Computed values

When orthorhombic Cd$_{2}$CuO$_{3}$ (Immm) ((100) in-plane biaxial strain of +1%) is calculated with PBE, the density of states within about 0.2 eV of the Fermi level is 0.139 states/eV per atom.

We ran HSE06@PBE on monoclinic ordered Ta$_{1.5}$Nb$_{0.5}$O$_{5}$ (Pm) and found that its calculated smallest direct gap is 4.699 eV.

When rhombohedral Sb$_{2}$SeTe$_{2}$ (R3m) is calculated with LDA, the shear modulus (Hill average) is 30.06 GPa, the Young's modulus (Hill average) is 75.46 GPa, the elastic constant C11 is 96.05 GPa, the elastic constant C12 is 26.76 GPa and the elastic constant C13 is 37.72 GPa.

We ran LDA on tetragonal Fe$_{5}$Co$_{3}$Ni$_{2}$ (P4/mmm) and found that its formation energy is 0.08 eV per atom.

We ran PBE on trigonal PtMoS$_{2}$Te$_{2}$ (P3m1) and found that its density of states within about 0.2 eV of the Fermi level is 0.457 states/eV per atom.

When cubic Ti$_{3}$Sn (Pm$\bar{3}$m) is calculated with PBEsol, the volume is 17.5 Å³ per atom.

When cubic InN (F$\bar{4}$3m) ((001) in-plane biaxial strain of -3%) is calculated with HSEsol, the calculated band gap is 0.46 eV. Measurements on unstrained InN (zincblende, F-43m) find a band gap of 0.61 eV (direct).

We ran r²SCAN+rVV10 on HfGeO4 (I-4m2) and found that its electron effective mass is 0.50 electron masses.

When hexagonal ZrCo$_{6}$Ge$_{6}$ (P6/mmm) is calculated with PBE, the density of states within about 0.4 eV of the Fermi level is 0.767 states/eV per atom.

We ran r²SCAN on Al4NPAs2 (Cm) and found that its lattice constant a is 13.77 Å, its lattice constant b is 3.756 Å, its lattice constant c is 6.467 Å, its density is 3.390 g/cm³, its mean distance to the nearest neighbour is 2.165 Å and its β of the conventional cell is 117.6 °.

When SnGe4STe4 (R3m) (+1.5% uniaxial strain along [11-20], other dimensions held) is calculated with rev-vdW-DF2, the energy relative to the unstrained cell is 1.546 meV/atom and the uniaxial stress, positive in tension is 1.293 GPa.

When an ultrathin sheet of SnPbSe$_{2}$ is calculated with PBE (remark: doubtful), the electron affinity is 3.05 eV.

When trigonal ordered SnS$_{0.5}$Se$_{1.5}$ (P$\bar{3}$m1) ((0001) in-plane biaxial strain of +0.5%) is calculated with PBE+D3(BJ), the electron effective mass is 0.28 electron masses.

When WS2 (Pa-3) (at 3 GPa) is calculated with PET-OMat-S (machine-learned potential) (remark: doubtful: it includes the strain energy of another functional's geometry), the enthalpy relative to the R3m structure is 637.8 meV/atom.

We ran r²SCANh on TlMnF3 (Pm-3m) (+0.75% uniaxial strain along [001]) and found that its largest spin moment on one atom is 4.612 μB. When unstrained TlMnF3 (cubic perovskite, Pm-3m) is measured, the ordered moment is 4.9 μB (for Mn, 4.2 K, neutron diffraction).

When tetragonal In$_{3}$O$_{4}$Br (P4/mmm) is calculated with MACE-MPA-0 (machine-learned potential), the formation energy is -1.34 eV per atom.